compound  space group  system  method  remark  result
a-SiO2 surface, OH coverage 4.1 nm⁻²  -  etch step (*O)3Si(OH) + HF(g) + HF(g) → (*O)3SiF + HF(g) + H2O(g) (HF replacing OH, with a second HF as the proton's relay), site with one Si atom initially bonded to four O atoms (1.60, 1.63, 1.64, 1.64 Å), 1.45 nm² surface cell  ωB97M-V//r²SCAN+rVV10 with a CCSD(T) cluster correction  not checked against measurements; one patch of a glass that a learned potential made; one site of one small amorphous model; the surface is metastable, as it has a lower form  total adsorption energy of both molecules before reaction, negative if bound -1.11 eV; energy of the separated products relative to the separated reactants -0.28 eV; E(adsorbed products) − E(separated reactants) -1.44 eV; energy to desorb both gaseous products 1.15 eV
InGaZnO4 with an amorphous structure  -  Zn atom (bonded to 4 O; 3.29 Å from the defect) at an O vacancy (charge 0; the missing O was bonded to 2 In and 2 Ga; nearest metals In at 1.6 Å, Ga at 2.0 Å, Ga at 2.4 Å, In at 2.6 Å and Zn at 2.9 Å)  LAK on r²SCAN geometries  such values missed their lab check; a learned potential made the glass  QCC C_Q for Zn-67 -16.8 MHz
monoclinic HfO2  P21/c  vacancy of O, on the O site with 3 Hf neighbours at a mean 2.08 Å, net spin 0 μB at charge +2 and 1 μB at charge +1  HISS  the host also self-traps holes; such values missed their lab check  vertical optical emission energy, defect to valence band, charge +1 before capture 2.89 eV; E_opt (vertical), hole photoionization to the valence band from charge +2 5.60 eV